Simulation summary

Compound  Space group  Case  Method  Remark  Result
interstitial Cu at the (11-21) twin boundary in WC-type TaN  -  one solute atom per 0.66 nm²  DFT-r2SCAN  not checked against measurements  segregation energy for the energetically preferred site, interstitial solute in bulk TaN as reference (negative = stable segregation) -3.64 eV
Sr-doped, O-deficient Pca2_1 HfO2 with Sr on 3.12% of cation sites and O vacancies on 1.56% (charge-compensating) plus 3.12% (uncompensated) of the O sites  -  stress-free, one quasi-random Hf31SrO61 cell, lowest unconstrained path found for polarization reversal in 32 formula units  HSE06 on r²SCAN+rVV10 geometries  not checked against measurements; may be too high; the saddle is unconfirmed; a path that begins at a vacancy wasn't tried  polarization switching barrier 55.1 meV per formula unit
zinc-blende GaAs  F-43m  Co on Ga's site, charge -1, spin 3/2, about Td symmetry, nucleus: As with 4 Ga at 2.45 to 2.46 Å, 10.12 Å from the atom with the most spin, mean of 12 alike  DFT-HSE06  the isotropic part lacks core polarization; in a test radical the isotropic part was over 25% off the all-electron value  ⁷⁵As isotropic hyperfine coupling constant a_iso 1.53 MHz; b(⁷⁵As) (anisotropic hf term, A∥ = a + 2b) 0.16 MHz
wurtzite ZnO  P63mc  point defect C_O, charge +4, C relaxed off the site, like an interstitial beside a vacancy, no free-carrier scattering, 1e20 defects/cm³  HSE06 (partly with r²SCAN force constants) + T-matrix and Boltzmann transport  the same calculation in r2SCAN missed its lab check on dopants that give free carriers; the defect's scattering is probably a little low; from a small supercell, whose images affect the defect strongly; rough, as an atom is too loosely held to be harmonic; the force constants are rough  phonon thermal conductivity normal to the c-axis at room temperature 15.7 W/(m K); lattice contribution to the thermal conductivity in the c direction at room temperature 18.2 W/(m K)
HfO2 on Si(001) with an interfacial SiO2 layer  -  O atom (bonded to 3 Hf at 1.99 to 2.68 Å; 2.5 Å from the defect's centre; 3.3 Å into the amorphous HfO2 from the SiO2/HfO2 interface nearest the channel's upper face) at an O vacancy (charge 0; 1.6 Å into the amorphous HfO2 from the SiO2/HfO2 interface nearest the channel's upper face) in a stack  HSE06 ΔSCF  atoms' shifts narrowly missed their lab check; one small model of the interface; atoms move off their sites; the defect has rebonded away from its first site  change in the same atom's O 1s binding energy on introducing the defect -0.85 eV
thermal ALD of HfSi on Si-terminated HfSi(210) (axes b < c < a) from HfCl4, then SiH3N(CH3)2  -  doses: 10 Pa for 2 s then 100 Pa for 10 s, with 5 s purges  a mean-field microkinetic model on optB88-vdW//rev-vdW-DF2 (worse than guessing on published processes)  this model missed its lab check; saturation is unsure, as dense layers rebuild the surface; no growth of HfSi, with solid C favoured; that may be false, as this functional puts deposition too far uphill  net Hf gain per ALD cycle at a substrate temperature of 200 °C 0.00 atoms/nm²; net Si gain per ALD cycle at a substrate temperature of 200 °C 0.00 atoms/nm²
clean Ir(111)  -  band of the Si-H stretch of SiH bonded to three Ir (one mode per cell) at the reacting site after the step SiH3* → SiH2* + H* (earlier: SiH4 dissociates at its bond to H), 1.0 nm² cell  rev-vdW-DF2  not checked against measurements; one H had left the Si atom beforehand, which the equation doesn't show; the product may have lower forms  IIR per cell (E ⊥ surface) 27 km/mol
substitutional In on the Cu sublattice at the Σ5 (310)/[001] STGB in θ-CuAl2  -  one solute atom per 0.91 nm²  DFT-r2SCAN  not checked against measurements  free-surface minus interface segregation energy per solute atom (Rice-Wang, negative = embrittling), with the most stable site on either fracture surface -2.08 eV; change in work of separation per unit area (solute at its most stable site on either fracture surface) -0.37 J m-2; free surface segregation energy E_seg (bulk CuAl2 substitutional reference, solute in its lowest-energy site on either fracture surface, exothermic negative) -2.38 eV
W_Cu at the θ-CuAl2(001)/TiN(001) CSL interface with Al termination of the θ-CuAl2  -  one solute atom per 0.72 nm², matched at 1:4 surface cells, rotated by 0°, TiN strained by 0.3% and 0.3%  DFT-PBEsol  the same calculation in r2SCAN missed its lab check; an idealized interface, with no sites tried inside the TiN; may depend strongly on the coverage  solute-induced change in the work of separation per solute atom in the Rice-Wang model, solute on the TiN side after fracture (negative = embrittling) 5.35 eV
GaAlAs2:Si (P-4m2, [Si] = 6.8×10²⁰ cm⁻³, 3.12% of As sites)  -  ordered alloy, periodic array of neutral dopants, at the undoped r2SCAN lattice, no spin-orbit coupling  DFT-r2SCAN  not checked against measurements  doped-to-undoped band velocity ratio at the Fermi surface, corrected for supercell band folding 0.96; unfolded spectral weight at the Fermi level 88 %; silicon admixture in the band at the Fermi energy 6.5 %; projected weight of the undoped band on the atom to be replaced, at the Fermi surface 2.4 %
cubic Sc2O3  Ia-3  N on O's site, net spin 1 μB at charge 0 and 0 μB at charge -1  r²SCAN + one-dimensional multiphonon theory with HSE06 coupling  such values missed their lab check badly, and real capture can be far faster  electron capture cross-section σn at room temperature via direct multiphonon emission, defect charge q = 0 before capture 1.9e-22 cm²
InCl3 + GeH2 → In(GeH2Cl)Cl2 (insertion, gas phase)  -  -  CCSD(T)//ωB97X-D3(BJ)  -  ΔH_rxn at 298 K -184.6 kJ mol⁻¹
α-Al2O3  R-3c  point defect Rh_i, charge +2, spin 1/2, about Ci symmetry, nucleus: Al with 6 O at 1.80 to 2.10 Å, 2.86 Å from the atom with the most spin, mean of 2 alike  DD-PBE0 on HSE06 geometries  the isotropic part lacks core polarization  ²⁷Al isotropic hyperfine coupling constant -3.05 MHz; ²⁷Al anisotropic hyperfine constant b (A∥ = a + 2b) 0.67 MHz
clean W(110)  -  F atom (bonded to B, and to W of the surface; one of 3 alike) of intact adsorbed BF3, coverage 0.88 per nm²  RPBE ΔSCF on r²SCAN+rVV10 geometries  its lab check passed, but had no case like this  F 1s binding energy (referenced to the Fermi level, calibrated to one measured line) 686.05 eV
gaseous Ge(OH)(OiPr)  -  name: hydroxo(isopropoxo)germanium  G0W0@ωB97X-D3(BJ)//ωB97X-D3(BJ)  -  IE of occupied level 13, numbered from the top with degenerate levels merged 18.0 eV; IE of occupied level 14, numbered from the top with degenerate levels merged 19.5 eV
pristine RuAl(110)  -  ordered monolayer of the carboxylic acid C19H38O2 (R-COOH → RCOO* + ½ H2, R = octadecyl), 3.19 molecules per nm², 2 per cell  rev-vdW-DF2  r2SCAN+rVV10's magnetism here may be an artefact  N_gauche in the tails 0 per cell; mean number of adsorbate–substrate bonds 2 per molecule; mean bond length between adsorbate O and surface Ru 2.14 angstrom; O(molecule)–Al(surface) bond length 1.88 angstrom
m-ZrO2  -  point defect C_O, on the O site with 4 Zr neighbours at a mean 2.21 Å, net spin 1 μB at charge -1 and 0 μB at charge -2  DD-r²SCAN  one charge is never the lowest (negative U); the host also self-traps holes; such values missed their lab check  spectral width of the emission at T = 0 K (h⁺ capture, initial q = -2) 0.52 eV
amorphous phase of TiO2  -  reaction Ti-O + CH3OH → Ti-OCH3 + H-O of one molecule with one Ti-O bond, at one 1.95 Å bond picked as typical, with the attacked Ti bonded to 6 O, and the leaving O to 3 Ti at angles of 107° and 135° to the bond  PBE0-D3(BJ) on r²SCAN+rVV10 geometries  a learned potential made the glass  calculated supercell bandgap at the Γ point prior to insertion of the molecule 4.96 eV; calculated Eg (supercell, Γ, pre-reaction complex) 4.92 eV
solid Fe(C16H21N) (C16H21N has SMILES CCCCN(Cc1ccc[cH-]1)C[c-]1cccc1)  -  molecular crystal, space group P21/c, 4 formula units per primitive cell  rev-vdW-DF2  -  average iron–carbon bond length 2.028 angstrom; closest approach of nitrogen and hydrogen atoms in different molecules 2.44 angstrom; closest approach of carbon and hydrogen atoms in different molecules 2.67 angstrom; shortest intermolecular H···H distance 2.24 angstrom; closest approach of iron and carbon atoms in different molecules 4.16 angstrom
wurtzite GaN  P63mc  Be on Ga's site next to F on N's site, net spin 1 μB at charge 0 and 0 μB at charge -1  DFT-HSE06  one charge is never the lowest (negative U)  transition level ε(0/-1) measured from the VBM 2.69 eV; transition level ε(0/-1) measured down from the CBM 0.52 eV
wurtzite AlN  P63mc  Li on Al's site next to Y on Al's site, charge -1, spin 1/2, about Cs symmetry, nucleus: N with 3 Al at 1.82 to 1.84 Å and 1 Li at 1.95 Å, 3.08 Å from the atom with the most spin, mean of 2 alike  DFT-HSE06  the sign means little, as η is near 1  e²Qq/h (¹⁴N) -0.54 MHz; EFG asymmetry parameter η 0.94
zinc-blende Si0.5Ge0.5  F-43m  nearest-neighbor H_i–Ga_Si pair, an ordered alloy, net spin 1 μB at charge -1 and 0 μB at charge -2, in a metastable form at charge -1  DD-r²SCAN + one-dimensional multiphonon theory with HSE06 coupling  one charge is never the lowest (negative U); the pair isn't bound at some charges; depends on the cell's size; other routes probably dominate; such values missed their lab check badly, and real capture can be far faster  electron capture cross-section σn at room temperature via direct multiphonon emission, defect charge q = -1 before capture 3.5e-23 cm²
monoclinic ZrO2 (P21/c) alloyed with Ge and Sn at 6.25% and 6.25% of the metal sites, respectively  -  stress-free, one quasi-random Zr28Ge2Sn2O64 cell  HSE06 on r²SCAN+rVV10 geometries  not checked against measurements  HOMO offset relative to the polar orthorhombic Pca2_1 phase, with levels aligned at the anions 0.02 eV; conduction band minimum relative to that of the polar Pca21 phase (aligned at the anions) -0.25 eV
AlSb  F-43m  recoiling Sb atom, bonded to 4 Al, 144-atom cell at 0 K, kicked along [0.17 -1 0.01], 48° from pointing at a bonded neighbour, on a line that passes 1.8 Å from the Al atom 4.8 Å ahead, one trajectory after a recoil of 14.3 eV  r²SCAN molecular dynamics  -  distance of the primary knock-on atom (PKA) from its initial position at 7.57 fs 0.36 angstrom; distance of the primary knock-on atom (PKA) from its initial position at 9.98 fs 0.47 angstrom; distance of the primary knock-on atom (PKA) from its initial position at 14.92 fs 0.69 angstrom; distance of the primary knock-on atom (PKA) from its initial position at 22.73 fs 1.03 angstrom; distance of the primary knock-on atom (PKA) from its initial position at 34.12 fs 1.47 angstrom; distance of the primary knock-on atom (PKA) from its initial position at 53.52 fs 2.13 angstrom
ordered In0.25Al0.75P  P-43m  point defect Be_Al, an ordered alloy, with the pure elements as reservoirs  DFT-HSE06  not checked against measurements  defect formation energy with EF halfway between the VBM and CBM 1.11 eV; thermodynamically stable charge state at EF = E_VBM + Eg/2 -1 e; E_f(q = 0, EF = E_VBM) 2.05 eV; E_f(q = -1, EF = E_VBM) 2.31 eV
the Ti vacancy on Si/Ti-terminated C54 TiSi2(100)  -  ideal cut, with a the shortest axis and c the longest  PBEsol + transition-state theory with r²SCAN vibrations  the same calculation in r2SCAN missed its lab check on pure metals' adatoms; a lower path may exist; may depend on the cell's size; may not be converged with the cell's size; this ideal face wouldn't be stable in equilibrium  log10 D_defect (cm²/s) at 300 °C, ∥ [0-11] -13.7
a-InGaO (In:Ga = 3:1)  -  In atom (bonded to 6 O; 3.14 Å from the defect) at interstitial H (charge -1; as a hydroxyl; nearest metals In at 2.5 Å, Ga at 2.7 Å, In at 2.8 Å, In at 2.8 Å and In at 3.1 Å)  DFT-r2SCAN  such values missed their lab check, which had only other elements; a learned potential made the glass; metals trap two of the electrons, and in HSE06 such forms are almost never as stable as charge +1; the sign means little, as η is near 1  ¹¹⁵In NQCC (C_Q) -203 MHz; EFG asymmetry parameter η 0.96
bare Rh(111)  -  band of the Si-H stretch of SiH bonded to three Rh (one mode per cell) at the reacting site before the step SiH3* → SiH2* + H* (earlier: SiH4 dissociates at its bond to H), 1.0 nm² cell  r²SCAN+rVV10  not checked against measurements; two H had left the Si atom beforehand, which the equation doesn't show  IIR per cell (E ⊥ surface) 38 km/mol
Sb(N(CH3)2)2(SiH3) + HN(CH3)2 product channel of the gas-phase Sb(N(CH3)2)3 + SiH4 reaction  -  -  ωB97X-D3(BJ)  -  entropy of activation at 298 K with respect to the free reactants (singlet channel, 1 bar standard state) -132.7 J/(mol K); ZPVE term in the enthalpy barrier for the singlet channel with respect to infinitely separated reactants -1.7 kJ mol⁻¹
HfB2  P6/mmm  Na dissolved, rich limits set by the pure elements or spontaneous vacancies, ignoring other compounds  DFT-r2SCAN  this method missed its lab check; may not be converged with the cell's size; this route is in doubt  Q (V_Hf mechanism, equilibrium, Hf-rich, from the most stable site) 10.67 eV; activation energy for Hf-vacancy-mediated diffusion at equilibrium under B-rich conditions, referenced to the most stable site 7.46 eV
gaseous AlCl2(iPr-amd)  -  name: dichloro(N,N'-diisopropylacetamidinato)aluminium  G0W0@ωB97X-D3(BJ)//ωB97X-D3(BJ)  -  IE of occupied level 1, numbered from the top with degenerate levels merged 8.7 eV
the reaction CH3C(O)CC(CH3)O* → CH3CCC(CH3)O* + O* on Al/Rh-terminated RhAl(110) precovered with 5.9 O per nm²  -  1.01 nm² cell  harmonic transition-state theory on RPBE//rev-vdW-DF2  the surface itself rearranges  log₁₀ of the forward rate constant kf (s⁻¹) at 200 °C 2.1; log₁₀ of the forward rate constant kf (s⁻¹) at 300 °C 3.9; log₁₀ of the forward rate constant kf (s⁻¹) at 400 °C 5.2; 300 °C reverse rate constant per site at unit coverages, log10(k/s⁻¹) 2.9